C_Si at the (114)[1-10] symmetric tilt grain boundary in C11b WSi2, areal solute density 1/0.82 nm⁻² by DFT (r2SCAN) (remark: not checked against measurements) → min E_seg vs. substitutional solute in bulk WSi2 (E_seg < 0: segregation favored) -2.53 eV